Simulation summary

formula; space group; system; functional; elastic strain energy [meV atom⁻¹]; direction-averaged in-plane stress σip (positive for tension) [GPa]
ordered Hg0.5Zn0.5S0.5Se0.5; R3m; +2% equibiaxial strain in (0001); DFT (PBEsol); 5.198; 1.782
ordered Ge0.5Si0.5O2; I-4; +1.5% equibiaxial strain in (110); PET-OMat-S (machine-learned potential); 1.788; 1.150
Au4In7Bi; Amm2; +0.8% equibiaxial strain in (100); PET-OMat-S (machine-learned potential); 0.568; 0.442
NiZnAl2; P2_1/m; -2% equibiaxial strain in (010); PET-OMat-S (machine-learned potential); 6.341; -3.493
GeBi2Sb2Te7; P3m1; +2% biaxial strain in (0001), no Poisson relaxation; rev-vdW-DF2; 7.162; 1.713
wurtzite beryllium selenide; -; -1.5% equibiaxial strain in (0001); GFN1-xTB (tight binding); 5.709; -3.687
ordered CuIn0.75Al0.25O2; C2/m; -0.75% equibiaxial strain in (001); SevenNet-l3i5 (machine-learned potential); 1.093; -1.774
Pb3Ge2Te5; R-3m; -1% equibiaxial strain in (10-10); DFT (PBEsol); 1.786; -0.907